DFT results

CV₂ (space group #164), F on the C site (F_C), substitution level 1/9
functional: PET-MAD-S 1.6 (machine-learned potential)
substitution energy: -0.76 eV

intermetallic Mg₂Au₂Ag (space group #127), (100) facet, thickness t = 11.2 Å
functional: DFT (PBEsol)
density of states within about 0.2 eV of the Fermi level: 0.373 states/eV per atom

In4Al5GaAs8Bi2 (space group C2)
functional: HSEsol
remark: doubtful: it includes the strain energy of another functional's geometry
energy of mixing from In2Al3As4Bi and In2Ga3As4Bi in the I-4m2 structure: -1.855 meV/atom

CuO (space group P42/mmc), Cr substituting for Cu, 1 in 16
functional: HSE12s
net spin moment of the cell: 3 μB
largest spin moment on one atom: 3.127 μB

intermetallic TaRh (space group #129), Sn on the Ta site (Sn_Ta), substitution level 1/16
functional: HSE06 hybrid DFT
remark: doubtful: it includes the strain energy of another functional's geometry
substitution energy: 0.95 eV

Ti₄GeN₃ (space group #194), In on the Ge site (In_Ge), with 25% indium
functional: DFT (PBEsol)
density of states within about 0.4 eV of the Fermi level: 0.419 states/eV per atom

Ta3W2Mo (space group P3m1)
functional: r2SCAN meta-GGA
density of states within about 0.4 eV of the Fermi level: 0.718 states/eV per atom

potassium nickel chloride K₂NiCl₄ (space group #139), (001) facet, thickness t = 15.0 Å
functional: r2SCAN meta-GGA
electron affinity: 4.38 eV

cadmium zinc phosphide CdZn₂P₂ (space group #12)
functional: SOGGA
density of states within about 0.4 eV of the Fermi level: 0.146 states/eV per atom

ordered HfSi₀.₅Ge₀.₅ (space group #123)
functional: HSE06 hybrid DFT
computed band gap: 0.00 eV

BaAu2GeSn (space group P4/nmm), neutral Ge vacancy, 30-atom cell
functional: HISS
density of states within about 0.4 eV of the Fermi level: 0.329 states/eV per atom

tantalum tin selenide Ta₂Sn₃Se₁₀ (space group #164), neutral Ta-on-Sn antisite (Ta_Sn) (site 2 of 2), calculated in a cell of 45 atoms
functional: r2SCAN+D3(BJ)
density of states within about 0.4 eV of the Fermi level: 0.304 states/eV per atom